DFT results

Formula & Symmetry & Case & Method & Result \\
\hline
TiSnS2Se2 & Pm & on the lattice of HfSnS2Se2 & PBE+D3(BJ) & mean density of states in a window of roughly ±0.2 eV centred on EF 0.260 states/eV per atom \\
SrMnSbF & P4/nmm & -0.75% biaxial strain in the (001) plane & r2SCAN & maximum site-projected spin moment 4.083 μB; strain energy per atom 0.696 meV atom⁻¹; mean biaxial stress (tension positive) -0.613 GPa \\